DFT results

Within RPBE//rev-vdW-DF2, adsorbed CH2CCHNH2 → adsorbed CH2CCHNH + adsorbed H on θ-CuAl2(101) with Al/Cu termination is found to have an energy barrier for the surface reaction from the adsorbed initial state of 0.86 eV and a transition-state energy relative to the gas-phase reactant of -0.27 eV.
Within RPBE//rev-vdW-DF2, Rh(acac)3(ads) → Rh(acac)2(ads) + acac(ads) on CO-precovered Rh(111) (3.8 CO/nm²) (1.57 nm² cell, acac: acetylacetonate) (remark: DFT didn't follow the whole path; the reactant is unbound in this method, so this means little) is found to have an energy barrier for the surface reaction from the adsorbed initial state of 1.21 eV.
Within RPBE//rev-vdW-DF2, the surface step BHOC(CH3)(CHC(CH3)(O))* → BOC(CH3)(CHC(CH3)(O))* + H* on the Mo(111) surface is found to have an energy barrier for the surface reaction from the adsorbed initial state of 0.18 eV.
the surface reaction SiH2I2* → SiHI2* + H* on silicon-terminated CoSi2(111) precovered with 1.8 PF3/nm² (slab cell with a surface area of 1.12 nm²) was studied in RPBE//rev-vdW-DF2 (remark: the reactant is unbound in this method, so this means little), where its energy barrier for the surface reaction from the adsorbed initial state equals 0.63 eV.
Within RPBE//rev-vdW-DF2, the reaction Ru(CH2CHCH2)2(cod)* → Ru(CH2CHCH2)(CH2CHCH)(cod)* + H* on Ru(0001) precovered with 10.1 H per nm² (1.59 nm² cell, cod: 1,5-cyclooctadiene) (remark: the search may have missed a lower arrangement of the layer; the barrier may be too low, as DFT didn't follow the whole path; the reactant is unbound in this method, so this means little) is found to have an energy barrier for the surface reaction from the adsorbed initial state of 0.76 eV.
the elementary step CH3OH* → CH3* + OH* over Ir(111) in the presence of 2.9 preadsorbed CH2CHCH2 species per nm² (slab cell with a surface area of 1.03 nm²) was studied in optB88-vdW//rev-vdW-DF2 (remark: the same calculation in rev-vdW-DF2 missed its lab check on clean surfaces' barriers; the program warned about an electronic state; a lower path, on which other bonds change too, may exist), where its energy barrier for the surface reaction from the adsorbed initial state equals 1.99 eV, its reverse activation barrier from the separately adsorbed products equals 2.10 eV and its transition-state energy relative to the gas-phase reactant equals 1.42 eV.
the reaction Si2H6* → 2 SiH3* on Si-terminated tetragonal MoSi2(112) precovered with 3.6 (Cp) per nm² (1.65 nm² cell) was studied in rev-vdW-DF2 (remark: this method missed its lab check on clean surfaces' barriers; the barrier may be too high, as the path starts above the reactants' lowest state; the layer rearranges into a higher form than its reference, and a lower one may exist; the search may have missed a lower arrangement of the layer), where its energy barrier for the surface reaction from the adsorbed initial state equals 1.61 eV and its transition-state energy relative to the gas-phase reactant equals 1.29 eV.
loss of one H atom from adsorbed CH3C(CH3)CH3 to the surface, forming CH3C(CH2)CH3* and H*, on Al-terminated NiAl(100) was studied in optB88-vdW//rev-vdW-DF2 (remark: the same calculation in rev-vdW-DF2 missed its lab check), where its energy barrier for the surface reaction from the adsorbed initial state equals 1.11 eV.
Within RPBE//rev-vdW-DF2, Al(Me-amd)(CH3)* → Al(CH3)* + Me-amd* on Al/Ru-terminated RuAl(110) (Me-amd: N,N'-dimethylacetamidinate) is found to have an energy barrier for the surface reaction from the adsorbed initial state of 0.70 eV.
Within optB88-vdW//rev-vdW-DF2, the breakdown of surface-bound CHCC to adsorbed CH and C2 fragments on (010)-oriented ScSi (Sc/Si surface termination, unit cell edges c < a < b) (remark: the same calculation in rev-vdW-DF2 missed its lab check) is found to have an energy barrier for the surface reaction from the adsorbed initial state of 1.41 eV.
Within RPBE//rev-vdW-DF2, the reaction HfF* → Hf* + F* on the Hf/N-terminated HfN(100) surface is found to have an energy barrier for the surface reaction from the adsorbed initial state of 1.49 eV.
the surface reaction Ti(CH3CH(CH2)O)(ads) → Ti(ads) + CH3CH(CH2)O(ads) on Ti5Si3(0001), Si/Ti-terminated was studied in RPBE//rev-vdW-DF2 (remark: the barrier may be too low, as DFT didn't follow the whole path), where its energy barrier for the surface reaction from the adsorbed initial state equals 1.26 eV.
Within optB88-vdW//rev-vdW-DF2, the dissociation of adsorbed W(CH3)6 into adsorbed W(CH2)(CH3)5 and H on I-covered, Si-terminated tetragonal WSi2(112) (4.8 I nm⁻²) (slab cell with a surface area of 1.24 nm²) (remark: the same calculation in rev-vdW-DF2 missed its lab check on clean surfaces' barriers; the surface itself rearranges; the layer rearranges into a higher form than its reference, and a lower one may exist; a lower path, on which other bonds change too, may exist; only an estimate, as no saddle converged) is found to have an energy barrier for the surface reaction from the adsorbed initial state of 2.46 eV and a transition-state energy relative to the gas-phase reactant of 1.94 eV.
Within r2SCAN+rVV10//rev-vdW-DF2, H loss from cyclic CH2CH2CH2CH2CH2* to cyclic CH2CH2CH2CH2CH* and adsorbed H on Si-terminated Mo5Si3(110) (remark: the same calculation in rev-vdW-DF2 missed its lab check) is found to have an energy barrier for the surface reaction from the adsorbed initial state of 1.02 eV and a transition-state energy relative to the gas-phase reactant of 0.55 eV.